DFT-r2SCAN run on CaCuAs [P63/mmc], temperature: 300 finished: Γ_4ph/Γ_total of heat-carrying phonons at room temperature (r2SCAN, BTE) = 9 %, phonon MFP at 50% of cumulative κL at room temperature from the Boltzmann transport equation with r2SCAN = 23.4 nm
DFT-r2SCAN run on trigonal Th2N2Se [P-3m1], temperature: 300 finished: Γ_4ph/Γ_total of heat-carrying phonons at room temperature (r2SCAN, BTE) = 6 %, phonon MFP at 50% of cumulative κL at room temperature from the Boltzmann transport equation with r2SCAN = 59.4 nm